Simulation summary

Be2KBO3F2 (No. 167), +1.2% [0001] uniaxial strain
functional: DFT (PBEsol)
E_strained − E_unstrained: 0.019 meV/atom
uniaxial stress (tension positive): 0.327 GPa

SnGe3O8 (P2), -1% uniaxial strain along [001]
functional: DFT (PBEsol)
total (electronic + ionic) dielectric constant: 14.7